Simulation summary

compound & symmetry & theory & result \\
\hline
CuNi3FeLa & P-6m2 & r²SCAN & compression modulus 130 GPa \\
ScBeCsSe3 & Cmcm & r2SCAN+rVV10 & mean atoms-in-molecules (AIM) basin volume for Cs 36.1 Å³; mean atoms-in-molecules (AIM) basin volume for Be 2.5 Å³; mean atoms-in-molecules (AIM) basin volume for Sc 10.5 Å³; mean atoms-in-molecules (AIM) basin volume for Se 36.1 Å³ \\
Mo2ZnO4 & Fd-3m & r2SCAN+U & bulk-to-shear modulus ratio 4.04; speed of longitudinal sound waves 5.96 km s⁻¹; transverse sound velocity 2.57 km s⁻¹; Debye sound velocity v_D 2.91 km s⁻¹; Debye temperature 378 K; minimum lattice thermal conductivity 1.2 W/mK \\
Na5ICl4 & I4/m & r2SCAN+rVV10 & mean Bader effective charge Q_B of Na 0.88 e; mean Bader effective charge Q_B of I -0.82 e; mean Bader effective charge Q_B of Cl -0.89 e \\
Y2CaSr & P4mm & r²SCAN & interband part of Im ε(ω) at a photon energy of 3 eV 4.1; interband part of Im ε(ω) at a photon energy of 5 eV 3.0 \\
InTlF2 & P4mm & r2SCAN+rVV10 & mean Bader effective charge Q_B of Tl 0.66 e; mean Bader effective charge Q_B of In 0.95 e; mean Bader effective charge Q_B of F -0.81 e \\
PdRhCa4 & C2/c & r²SCAN & reflectance at 450 nm 42 %; reflectance at 550 nm 52 %; reflectance at 633 nm 56 %; reflectance at 650 nm 56 % \\
Ti4C2BiAs & P-6m2 & r²SCAN & small-sphere absorption in water over the 400–700 nm range 15 μm²/μm³; small-sphere absorption in water over the 700–1350 nm range 5.6 μm²/μm³ \\